When Cd<sub>2</sub>HgSTe<sub>2</sub> (Imm2, no. 44) (-1.6% uniaxial strain along [001]) is calculated with PBEsol, the energy relative to the unstrained cell is 0.625 meV/atom and the uniaxial stress, positive in tension is -0.360 GPa. We ran PBE on cubic BaZrO3 (Pm-3m) (at 8 GPa, started as R3m) (remark: doubtful: it includes the strain energy of another functional's geometry) and found that its enthalpy relative to the Pm-3m structure is -0.01 meV/atom. When HfTiVN<sub>3</sub> (P3m1, no. 156) is calculated with r2SCAN, the density of states within about 0.4 eV of the Fermi level is 0.508 states/eV per atom. When HfSnGe<sub>2</sub>O<sub>8</sub> (I-4, no. 82) (+1.6% uniaxial strain along [001], other dimensions held) is calculated with PBEsol, the mean distance to the nearest neighbour is 1.841 Å, the shortest distance from Hf to its first shell of neighbours is 2.095 Å and the longest distance from Hf to its first shell of neighbours is 2.285 Å. We ran PET-OMat-S (machine-learned potential) on ordered W<sub>0.5</sub>Mo<sub>0.5</sub>O<sub>3</sub> (P4mm, no. 99) and found that its lowest optical phonon at the zone centre (negative if imaginary) is -128.8 cm⁻¹. We ran PBEsol on SrSnS<sub>2</sub> (Pmm2, no. 25) and found that its volume is 25.5 Å³ per atom. We ran PBEsol on AsSbSTe<sub>2</sub> (R3m, no. 160) and found that its density is 6.152 g/cm³, its mean distance to the nearest neighbour is 2.793 Å, its lattice constant a is 4.026 Å and its mean distance from the As site to its 6 nearest neighbours is 2.875 Å. We ran r2SCAN on ordered Sn<sub>0.5</sub>GeSi<sub>1.5</sub>N<sub>4</sub> (Pm, no. 6) (at 15 GPa) and found that its static dielectric constant is 10.9.